DFT results

## In2AlGaO6 (R3)
PBE results
alloy formation enthalpy from the R32 parent compounds InGaO₃ and InAlO₃: -1.176 meV/atom